First-principles data

monoclinic HfO2 (P2_1/c, No. 14), W_Hf–Ca_Hf, most stable geometry for each charge state by r²SCAN (remark: the supercell may bias an open shell's anisotropy; not checked against measurements) => biaxial strain coefficient of the formation energy ((001) plane, tensile strain positive) in charge state -1, Fermi energy at the valence-band maximum -91 meV/%, strain derivative of the defect formation energy under uniaxial tension along [100], charge state -1, Fermi level at the VBM -67 meV/%
bare Ru(0001), band of the symmetric Si-C stretch of CH3 bonded to Ru and Si (one mode per cell) at the reacting site before the step SiMe3* → SiMe2* + Me* (earlier: SiMe3(NMe2) dissociates at its bond to NMe2), 1.0 nm² cell by r2SCAN+rVV10 (remark: not checked against measurements) => IR band intensity per simulation cell (electric field along the surface normal) 1.1 km/mol
ordered Hf0.5Zr0.5O2 (Pc, No. 7), V_O–Ga_Hf, polar orthorhombic phase, Hf and Zr in alternate (001) planes, charge 0, spin 1/2, on the O site with 2 Hf and 1 Zr at a mean 2.11 Å, about C1 symmetry, nucleus: O with 1 Ga at 2.06 Å, 2 Zr at 2.14 to 2.28 Å and 1 Hf at 2.21 Å, 2.06 Å from the atom with the most spin by r2SCAN on HSE06 geometries (remark: this charge is never the stable one) => quadrupolar coupling constant χ of oxygen-17 -1.69 MHz, net spin within the atom's Voronoi cell 0.046 electrons
Al atom adsorbed on the surface of a freestanding 1T-SnS2 monolayer by HSE06 (remark: a shallow level, mostly set by the cell's size; depends on the cell's size; the adatom has sunk in, nearly as a split interstitial; the same atoms are lower as another defect; such values missed their lab check) => (+/0) level relative to the valence band maximum 2.06 eV, (+/0) level's depth below the conduction band minimum 0.46 eV, defect level ε(+1/0) with respect to the vacuum level -5.38 eV
clean TiN(100) surface, C atom (bonded to 3 H and C) of intact adsorbed Si(nPr)(OMe)3, coverage = 0.56/nm2 by r2SCAN on r2SCAN+rVV10 geometries => ground-state q_Bader(C) 0.04 e
bare rutile TiO2(110), ordered monolayer of the carboxylic acid C7H5F9O2 (R-COOH → RCOO* + H*, R = 1H,1H,2H,2H-perfluorohexyl, H* on a surface anion), 2.09 molecules per nm², 2 per cell by r2SCAN+rVV10 on rev-vdW-DF2 geometries (remark: this kind of calculation missed its lab check; sensitive to the slab's thickness; such changes were mostly too negative) => change in work function after coating, taken as the vacuum-level step with band bending neglected -0.88 eV
hydroxylated α-Al2O3(0001) surface bearing 15.3 bridging OH per nm², reaction O-Al(NMe2)2* + H2O → O-Al(NMe2)(OH)* + HNMe2 (co-reactant's ligand exchange; following O-H* + Al(NMe2)3 → O-Al(NMe2)2* + HNMe2; the grafted Al is bonded to one O and one OH of the surface), computational cell spanning 1.37 nm^2 by rev-vdW-DF2//r2SCAN+rVV10 (remark: r2SCAN+rVV10 missed its lab check on barriers) => activation energy barrier relative to an intermediate state 0.35 eV, ΔE‡ relative to separated reactants -0.40 eV, transition-state energy relative to the adsorbed products 0.89 eV, overall activation energy (maximum energy increase from any state to any later state, including desorption) 0.74 eV
reaction Rh(acac)(CO)2(g) + 9/2 chd(g) → Rh(s) + 9/2 C6H6(g) + 4 CO(g) + 2 H2(g) + 3 CH4(g), acac: acetylacetonate, chd: 1,3-cyclohexadiene by ωB97M-V with measured sublimation enthalpies (remark: this method missed its lab check) => ΔH(298 K) of reaction -1.69 eV